PET-MAD-S 1.6+D3(BJ) (machine-learned potential) gives wurtzite InN in P63mc (-1.5% biaxial strain in the (10-10) plane) a strain energy per atom of 4.516 meV atom⁻¹ and an average in-plane stress (σxx + σyy)/2 (tensile > 0) of -3.228 GPa.
rev-vdW-DF2 predicts that rocksalt germanium telluride has a lattice parameter along the a axis of 5.988 Å, a D_calc of 6.195 g cm⁻³, an average nearest-neighbor distance ⟨dNN⟩ of 2.994 Å and a minimum Ge–neighbor distance d_min of 2.994 Å. When it is measured, a = 6 Å (cubic rock-salt) and the density is 6.14 g/cm³ (halite).